{"compound": "bismuth sodium titanate", "space_group": "#15", "method": "HSE06", "formation energy [eV atom⁻¹]": -2.49}
{"compound": "Al2Pt2LaAg", "space_group": "#164", "method": "SCAN+rVV10", "formation energy [eV atom⁻¹]": -1.10}
{"compound": "Al2Co3Fe", "space_group": "#123", "method": "PBEsol", "formation energy [eV atom⁻¹]": -0.42}
{"compound": "Au3Mn5", "space_group": "#123", "method": "PBEsol", "remark": "not the ground state", "formation energy [eV atom⁻¹]": 0.23}
{"compound": "cesium hexafluoroiridate(IV)", "space_group": "#164", "method": "LDA", "remark": "doubtful: it includes the strain energy of another functional's geometry", "formation energy [eV atom⁻¹]": -2.38}
{"compound": "PdCaSi3", "space_group": "#65", "method": "optB86b-vdW", "remark": "doubtful: it includes the strain energy of another functional's geometry", "formation energy [eV atom⁻¹]": -0.49}
{"compound": "Ir3Fe13", "space_group": "#123", "method": "r2SCAN", "formation energy [eV atom⁻¹]": -0.13}
{"compound": "Al2PtCo3Cu2", "space_group": "#47", "method": "r2SCAN", "formation energy [eV atom⁻¹]": -0.27}